DFT results

formula	system	theory	remark	log10 of the rate constant of crossing the barrier in s⁻¹ (from the adsorbed state, 1100 °C)	log10 of the rate constant of crossing the barrier in s⁻¹ (from the adsorbed state, 1350 °C)	log10 of the rate constant of crossing the barrier in s⁻¹ (from the adsorbed state, 1600 °C)
otherwise hydrogen-covered AlN(0001) surface	reaction AlCH3(g) + NH2* → NH(AlH(CH3))* (insertion in a surface bond) at a surface Al atom, 0.75 ML H coverage, H on an adjacent Al, 1.00 nm² surface cell	transition-state theory on RPBE//r2SCAN+rVV10	not checked against measurements; a lower path may exist; the path was followed in a higher electronic state; the surface has already gained unpaired spins; the surface rearranged as it relaxed	11.1	11.4	11.7